Simulation summary

r²SCAN predicts that Ag3RhY4 [P4/mmm] has a reflectivity for light of wavelength 450 nm of 37 %, a reflectivity for light of wavelength 550 nm of 40 %, a reflectivity for light of wavelength 633 nm of 49 % and a reflectivity for light of wavelength 650 nm of 52 %.
r²SCAN gives AgSc2 [Pnma] a reflectivity for light of wavelength 450 nm of 46 %, a reflectivity for light of wavelength 550 nm of 46 %, a reflectivity for light of wavelength 633 nm of 47 % and a reflectivity for light of wavelength 650 nm of 49 %.
r²SCAN gives BaRuSn4 [I4/mcm] a reflectivity for light of wavelength 450 nm of 44 %, a reflectivity for light of wavelength 550 nm of 36 %, a reflectivity for light of wavelength 633 nm of 36 % and a reflectivity for light of wavelength 650 nm of 36 %.
r²SCAN gives Al4CuPd3Sr2 [P-4m2] a reflectivity for light of wavelength 450 nm of 65 %, a reflectivity for light of wavelength 550 nm of 75 %, a reflectivity for light of wavelength 633 nm of 71 % and a reflectivity for light of wavelength 650 nm of 71 %.